| Compound | Space group | System | Theory | Remark | Highest optical phonon frequency at Γ [cm⁻¹] |
|---|---|---|---|---|---|
| MgZnHfTiN₄ | P2/m, #10 | +1.2% biaxial strain in the (001) plane | PBEsol | without LO-TO splitting | 673 |
| Sc₂IrAg | P4/mmm, #123 | - | MACE-MPA-0 (machine-learned potential) | without LO-TO splitting | 232 |
| BaPtH₂ | R3̄m, #166 | - | PBEsol | doubtful: it relaxed to a cell whose proportions differ from the given one's by over 8%; without LO-TO splitting | 2018 |
| hexagonal MnCoGe | P6₃/mmc, #194 | - | HISS | without LO-TO splitting | 258 |
| Ca₂TiO₄ | Pbam, #55 | - | rigid-ion Morse (force field) | without LO-TO splitting | 742 |
| BeCd₂STe₂ | Cm, #8 | - | PET-OMAD-S (machine-learned potential) | without LO-TO splitting | 548 |
| VCu₃ | Fm3̄m, #225 | - | r2SCAN | without LO-TO splitting | 265 |
| Ta₂AuZn | Cmm2, #35 | - | PBEsol | without LO-TO splitting | 193 |
| Ta₂Nb₂CN | P3m1, #156 | - | PET-MAD-S 1.6 (machine-learned potential) | without LO-TO splitting | 599 |
| Ca₂AgCuS₄ | C2/m, #12 | - | PBEsol | without LO-TO splitting | 316 |
| NiRu₂ | P3̄m1, #164 | - | SG4 | without LO-TO splitting | 260 |
| Ga2SiTe | I-42d | +2% uniaxial strain along [001], other dimensions held | r2SCAN | without LO-TO splitting | 400 |
| InAl₃P₃Sb | Pmm2, #25 | - | SG4 | without LO-TO splitting | 419 |
| AlV₃O₆ | R3, #146 | - | MACE-MPA-0 (machine-learned potential) | not the ground state; without LO-TO splitting | 684 |
| Y2LuFeO | P4/mmm | at 15 GPa | PBEsol | without LO-TO splitting | 563 |
| BaSrO₄ | Cmmm, #65 | -0.5% biaxial strain in the (100) plane | r2SCAN+D4 | without LO-TO splitting | 936 |
| MnRh2Ga | Fm-3m | -1.5% uniaxial strain along [001] | MACE-MPA-0 (machine-learned potential) | without LO-TO splitting | 211 |
| In₅GaSe₃S₃ | P3m1, #156 | +0.75% biaxial strain in the (0001) plane | rVV10 | without LO-TO splitting | 262 |
| LiTaF₆ | Fm3̄m, #225 | - | r2SCAN | without LO-TO splitting | 714 |
| HfAgPtZn | I-4m2 | - | PBEsol | without LO-TO splitting | 155 |
| MnSTe | F4̄3m, #216 | - | r2SCAN | without LO-TO splitting | 476 |
| MgLiVO₄ | Cmcm, #63 | at 5 GPa | r2SCAN | without LO-TO splitting | 937 |
| Al₅As₄Sb | I4̄, #82 | - | PBEsol | without LO-TO splitting | 347 |
| TiNiPd₂ | P4/mmm, #123 | at 6 GPa | r2SCAN | without LO-TO splitting | 245 |